DFT results

4H-SiC (P63mc, no. 186), oxygen–oxygen complex (OC–OC), 4H polytype, charge -1, spin 1/2, on the hexagonal site of C and the hexagonal site of C, about C1 symmetry, nucleus: Si with 1 O at 1.67 Å, 2 C at 1.87 to 1.88 Å and 1 Si at 2.35 Å, 2.92 Å from the atom with the most spin by hybrid DFT (HSE06) (remark: the isotropic part lacks core polarization) -> isotropic hyperfine interaction with the ²⁹Si nucleus -33.8 MHz, axial spin-dipolar term b of the ²⁹Si A-tensor (A∥ = a_iso + 2b) -5.25 MHz
Si, zinc–vacancy pair (VSi–ZnSi), charge -1, spin 1/2, about Cs symmetry, nucleus: Si with 4 Si at 2.35 to 2.36 Å, 3.98 Å from the atom with the most spin, mean of 2 alike by DD-PBE0 on HSE06 geometries (remark: the isotropic part lacks core polarization) -> isotropic hyperfine interaction with the ²⁹Si nucleus -11.1 MHz, axial spin-dipolar term b of the ²⁹Si A-tensor (A∥ = a_iso + 2b) -2.82 MHz
beta-Si3N4, aluminum substitutional on silicon (AlSi), charge 0, spin 1/2, about Cs symmetry, nucleus: Si with 4 N at 1.72 to 1.74 Å, 4.31 Å from the atom with the most spin, mean of 2 alike by PBEsol on HSE06 geometries (remark: the isotropic part lacks core polarization) -> isotropic hyperfine interaction with the ²⁹Si nucleus 1.59 MHz, axial spin-dipolar term b of the ²⁹Si A-tensor (A∥ = a_iso + 2b) -0.09 MHz